Calculated properties

Y2O2(O2) [P21/c] by r2SCAN meta-GGA → E_f -3.21 eV per atom
V on BeTe(110) by r2SCAN with HSE06 band edges (remark: this method failed a lab check: a barrier's change between two contacts on one III–V crystal; this method failed a lab check: a barrier's change between two nitrides or other such compounds on Si or Ge) → φ_Bn 1.23 eV, φ_Bp 1.18 eV
LuIr3Ga2 [P6/mmm], (10-11) surface by GGA-PBEsol → surface energy per unit area 1.79 J/m2
TmNi2RuBe2 [Cmmm], (2 0 1) surface, treated as non-magnetic by DFT-LDA → work function φ 4.38 eV
GaN with an a-Be2Ta2O7 overlayer by dielectric-dependent PBE0 (remark: a learned potential made the glass) → calculated insulator band gap 6.20 eV
Mn4Fe10AlB4 [P-4m2] by r2SCAN meta-GGA → lattice mismatch strain on MgO(001) (best symmetry-preserving match) 1.3 %, minimum matching area on MgO(001) within 2% lattice mismatch 9 Å², misfit strain for the best simple symmetry-preserving match to MgO(001) 1.3 %, strain ε at the optimal simple lattice match with MgO(001) 1.3 %
LuB3 [Pbam] by r2SCAN meta-GGA → G-modulus 105 GPa, Young's modulus of elasticity 258 GPa
CaGa4O7(100) covered by monoclinic Ga2O3(100) by r2SCAN+rVV10 with HSE06 band edges → valence band lineup (film measured from the substrate) -0.765 eV, conduction band lineup (film measured from the substrate) -1.08 eV
WSe2/ZrS2 van der Waals heterostructure by r2SCAN+rVV10 with HSE06 band edges (remark: this method failed a lab check: barrier for holes) → valence band lineup (bottom layer measured from the top layer) -1.69 eV
junction between ZnCdSe (12.5% Zn) and CdMgSe (31.25% Cd), (001) orientation, at the in-plane lattice constant of Zn0.25Cd0.75Se by HSE06 + SOC → conduction band lineup (second layer measured from the first layer) 0.750 eV, valence band lineup (first layer measured from the second layer) 0.514 eV, calculated energy gap of the first layer 1.44 eV, calculated energy gap of the second layer 2.70 eV
V3B4(001) grown on RuAl(100) by r2SCAN+rVV10 → interfacial work of separation 8.55 J/m2, closest atomic contact across the interface 2.27 Å, contact potential difference -0.156 eV
Im-3m Mo(110) on P63/mmc WS2(0001) by r2SCAN+rVV10 → closest atomic contact across the interface 2.45 Å, interface dipole (ID) 0.0995 eV
Ir(001) on ThO2(111) (fluorite structure) by r2SCAN+rVV10 (remark: this method failed a lab check: a work of adhesion's change between two substrates) → interfacial work of separation 1.65 J/m2, work of adhesion (capped at twice the metal surface energy) 1.65 J/m2, contact angle (CA) 122 deg
TaN(11-20) (P-6m2) grown on TlAgTe(001) by r2SCAN+rVV10 (remark: this method failed a lab check: work of separation) → interfacial work of separation 1.85 J/m2
ZrTe(10-11) grown on hexagonal GaN(11-20) by r2SCAN+rVV10 → closest atomic contact across the interface 2.12 Å, interface dipole (ID) -1.07 eV
RbDyO2(0001) covered by SrF2(111) by r2SCAN+rVV10 with HSE06 band edges (remark: 4f levels left out) → valence band lineup (film measured from the substrate) -7.11 eV, conduction band lineup (film measured from the substrate) -3.08 eV
Pm-3m FeCo(110) on Pnma YScO3(001) by r2SCAN+rVV10 → closest atomic contact across the interface 1.89 Å, interface dipole (ID) 1.48 eV
Ca3Pt/a-Al2O3 interface by r2SCAN meta-GGA (remark: a learned potential made the glass; this method failed a lab check: effective work function on HfO₂) → effective workfunction Φ_eff 3.28 eV
ZrTaSi [Fmmm] by r2SCAN meta-GGA → net spin moment 0.00 μ_B/atom
Si2N2O(110) grown on Zn2PN3(100) by r2SCAN+rVV10 → interfacial work of separation 2.74 J/m2, closest atomic contact across the interface 1.77 Å, interface dipole (ID) 1.07 eV
Mg/Si(110) interface by r2SCAN with HSE06 band edges → φ_Bn 0.478 eV, φ_Bp 0.641 eV; vs measured: Mg on Si: Schottky barrier for electrons 0.4 eV (300 K), Schottky barrier for holes 0.56 eV (single crystal, (111) face, p-type, C-V)
BaF2(110) grown on SrS(100) by r2SCAN+rVV10 → interfacial work of separation 0.732 J/m2, closest atomic contact across the interface 2.59 Å, interface dipole (ID) -1.60 eV
Fm-3m Al(100) on P-43n Ag3PO4(100), fit 4 by r2SCAN+rVV10 (remark: this method failed a lab check: work of separation) → interfacial work of separation 2.18 J/m2
BaSb2O6(10-11) covered by Ar(110) by r2SCAN+rVV10 with HSE06 band edges → valence band lineup (film measured from the substrate) -2.56 eV, conduction band lineup (film measured from the substrate) 2.99 eV
LiF(100) grown on MgCN2(11-20) by r2SCAN+rVV10 → interfacial work of separation 0.547 J/m2, closest atomic contact across the interface 2.04 Å, interface dipole (ID) -0.841 eV
Ti3Ga/a-HfSiO4 interface by r2SCAN with HSE06 band edges (remark: a learned potential made the glass; doubtful) → φ_Bp 4.91 eV
Ga2AsP(100) [zincblende (110)] covered by MgAl2O4(110) by r2SCAN+rVV10 with HSE06 band edges → valence band lineup (film measured from the substrate) -3.87 eV, conduction band lineup (film measured from the substrate) 1.64 eV
Ti6SnN3 [Cmc21] by r2SCAN+rVV10 → work of adhesion W_ad on MgO(001) (r2SCAN+rVV10) 1.17 J/m2
LiF(100) grown on SrCN2(01-12) by r2SCAN+rVV10 → interfacial work of separation 0.362 J/m2, closest atomic contact across the interface 2.14 Å, interface dipole (ID) -0.150 eV
Pna21 MgGeN2(010) on P63mc ZnO(11-20) by r2SCAN+rVV10 → interfacial work of separation 3.32 J/m2, closest atomic contact across the interface 1.88 Å, interface dipole (ID) -0.370 eV
InAs0.9375Sb0.0625/AlAs0.5Sb0.5 on InAs(001) by HSE06 + SOC → conduction band lineup (second layer measured from the first layer) 1.07 eV, valence band lineup (first layer measured from the second layer) 0.0754 eV, calculated energy gap of the first layer 0.212 eV, calculated energy gap of the second layer 1.35 eV
Hf5Si3(0001) grown on AlN(10-10), lattice match 2 by r2SCAN+rVV10 (remark: this method failed a lab check: work of separation) → interfacial work of separation 2.55 J/m2